* substitutional Ge on the Mo site in freestanding 2H-MoTe2 monolayer: r2SCAN+rVV10 (remark: a lower bound, as the guest's own compounds aren't counted; not checked against measurements) formation energy of the neutral defect under Mo-rich conditions, with μ_Ge referenced to diamond-structure Ge 3.19 eV, formation energy of the neutral defect under Te-rich conditions, with μ_Ge referenced to diamond-structure Ge 2.53 eV
* free-standing 2H-WSe2 monolayer containing Sn_W beside V_Se: rev-vdW-DF2 (remark: not checked against measurements) formation energy when neutral (from α-Sn, bcc W and solid Se) 5.58 eV
* Cl_Te in free-standing monolayer GaTe: HSE06 (remark: not checked against measurements) zero-charge defect formation energy, reservoirs Cl2 gas and elemental solid Te 0.54 eV
* V_W–H_ad complex, free-standing 2H-WS2 monolayer: r2SCAN+rVV10 (remark: a lower bound, as the guest's own compounds aren't counted; not checked against measurements) formation energy of the neutral defect under W-rich conditions, with μ_H referenced to H2 gas 6.30 eV, formation energy of the neutral defect under S-rich conditions, with μ_H referenced to H2 gas 3.75 eV
* Mg_Sn point defect in suspended monolayer 1T-SnSe2: r2SCAN+rVV10 (remark: not checked against measurements) formation energy when neutral (from hcp Mg and α-Sn) -0.26 eV
* substitutional Pd on the Mo site in freestanding 2H-MoSe2 monolayer: r2SCAN+rVV10 (remark: a lower bound, as the guest's own compounds aren't counted; not checked against measurements) neutral dopant formation energy in Mo-rich conditions with fcc Pd as the dopant reference 3.99 eV, neutral dopant formation energy in Se-rich conditions with fcc Pd as the dopant reference 1.95 eV
* Ba on Mo's site in free-standing monolayer 2H-MoS2: r2SCAN+rVV10 (remark: the same atoms are lower as another defect; a lower bound, as the guest's own compounds aren't counted; not checked against measurements) neutral defect formation energy (Mo-rich, Ba from bcc Ba) 5.36 eV, neutral defect formation energy (S-rich, Ba from bcc Ba) 2.59 eV
* 1T-HfS2 (monolayer, free-standing), defect: Al adatom: rev-vdW-DF2 (remark: depends on the cell's size; not checked against measurements) zero-charge defect formation energy, bulk fcc aluminum reservoir 0.82 eV
* Re on B's site in free-standing monolayer h-BN: HSE06 (remark: depends on the cell's size; a hybrid suits the metal reservoir poorly; not checked against measurements) formation energy when neutral (from hcp Re and α-B) 8.67 eV
* an adatom of F on free-standing monolayer InSe: rev-vdW-DF2 (remark: the same atoms are lower as another defect; not checked against measurements) E^f[D^0] with F2(g) as the reservoir -1.35 eV
* Zr vacancy in freestanding monolayer 1T-ZrS2: r2SCAN+rVV10 (remark: depends on the cell's size; not checked against measurements) formation energy in the 0 charge state from hcp Zr 7.70 eV, formation energy at q = 0 under zirconium-rich conditions 7.70 eV, formation energy at q = 0 under sulfur-rich conditions 2.51 eV
* Cr_Pt point defect in suspended monolayer 1T-PtSe2: rev-vdW-DF2 (remark: a lower bound, as the guest's own compounds aren't counted; not checked against measurements) neutral defect formation energy (Pt-rich, Cr from bcc Cr) 0.33 eV, neutral defect formation energy (Se-rich, Cr from bcc Cr) -0.55 eV
* H_S point defect in suspended monolayer 1T-SnS2: rev-vdW-DF2 (remark: a lower bound, as the guest's own compounds aren't counted; not checked against measurements) formation energy of the neutral defect under Sn-rich conditions, with μ_H referenced to H2 gas 1.31 eV, formation energy of the neutral defect under S-rich conditions, with μ_H referenced to H2 gas 1.86 eV